We ran rev-vdW-DF2 on the reaction Mo(PhEt)* + O* → Mo* + cyclo[C(CH2CH3)(O)CHCHCHCHCH]* on Mo(110) (PhEt: ethylbenzene) (remark: this method puts whole depositions too far uphill) and found that its reaction energy at infinite separation of the adsorbed species is 1.83 eV.
We ran RPBE//rev-vdW-DF2 on the splitting of surface-bound RuO(Me-amd) into RuO and Me-amd adsorbates on the (10-15) face of ruthenium (Me-amd: N,N'-dimethylacetamidinate) (remark: this method puts whole depositions too far uphill) and found that its reaction energy at infinite separation of the adsorbed species is -0.78 eV.